Computed values

Fe₄Pt₃Mn [C2/m]
functional: r2SCAN
average volume per atom: 13.8 A^3/atom

V₂C [P3̄m1]
functional: r2SCAN
bulk modulus B: 238 GPa

CdGa₄Sb₄S [R3m], +2.4% uniaxial strain along [11-20], other dimensions held
functional: r2SCAN
energy relative to the unstrained structure: 4.697 meV atom⁻¹
uniaxial stress σ (positive in tension): 2.302 GPa

Ni₂CuGa [P4/mmm]
functional: HSE06
near-Fermi-level density of states (DOS, window half-width ≈ 0.2 eV): 0.183 states/eV per atom

M'-type LuTaO₄
functional: RS-DDH
remark: doubtful: the result may have an error that comes from the set-up or the analysis
energy at which optical absorption first reaches 10 per micrometre: 6.604 eV
R at 589 nm: 11.88 %
589 nm refractive index: 2.052
193 nm refractive index: 2.734
k at 193 nm: 0.020

Lu₂O₃ [Cmcm]
functional: TASK
median optical excitation energy: 10.90 eV

V₆PdGa [Pm3̄]
functional: PBEsol+SOC
magnetic moment: 0.07 μB/atom

Pt3Cu7 [Amm2], on the lattice of Pt3Au7
functional: PBEsol
remark: doubtful: a control may not isolate what it is meant to, or may not be quite as described
average nearest-neighbour interatomic distance: 2.565 Å
⟨dNN⟩ (Cu site, 12-fold coordination): 2.910 Å

PbSi₆C₃Ge₄ [Cm]
functional: PBEsol
near-Fermi-level density of states (DOS, window half-width ≈ 0.4 eV): 0.188 states/eV per atom

Fe₃Sn₂Ge [P6/mmm], spins 120° order
functional: LDA
remark: doubtful
near-Fermi-level density of states (DOS, window half-width ≈ 0.2 eV): 1.239 states/eV per atom

NiAu8 [I4/mmm]
functional: PBEsol
average volume per atom: 16.3 A^3/atom

Ta₃Mn₈Zn [P3m1]
functional: rev-vdW-DF2
magnetic moment: 0.04 μB/atom

NbRuCoPt [Pmmm], +1.5% biaxial strain in the (001) plane
functional: BEEF-vdW
near-Fermi-level density of states (DOS, window half-width ≈ 0.2 eV): 0.852 states/eV per atom
mean Fermi speed: 3.343 10⁵ m/s
energy relative to the unstrained structure: 8.054 meV atom⁻¹
direction-averaged in-plane stress σip (positive for tension): 5.865 GPa

Ge₂H₁₂B₂N₂ [P2₁/c]
functional: HSE06
remark: doubtful
mh* (harmonic average over directions): 2.594 m_0

Ni7Ge [P-6m2], +3.6% biaxial strain in the (0001) plane
functional: HISS
near-Fermi-level density of states (DOS, window half-width ≈ 0.2 eV): 0.340 states/eV per atom
spin polarization near EF: -33.89 %
max. atomic spin moment ms: 0.959 μ_B
energy relative to the unstrained structure: 44.18 meV atom⁻¹
direction-averaged in-plane stress σip (positive for tension): 9.322 GPa

AgZnNbO₄ [I4̄], +1.5% biaxial strain in the (001) plane, other dimensions held
functional: PBEsol
energy relative to the unstrained structure: 2.107 meV atom⁻¹
direction-averaged in-plane stress σip (positive for tension): 1.582 GPa